First-principles data

1. a-InGaZnO4, O atom (neighbours Ga at 1.80 Å (which has 4 O), Zn at 1.92 Å (4 O), Zn at 1.98 Å (5 O)), quenched, defect-free, sample ID 8, 1 eV broadening applied, energy calibrant: measured ZnO peak: r2SCAN with half a core hole (remark: not checked against measurements; a learned potential made the glass) O K-edge XAS peak cross-section (1st of 2 peaks) 0.89 Mb, cross section at the 2nd of 2 maxima in the O K-edge NEXAFS 0.75 Mb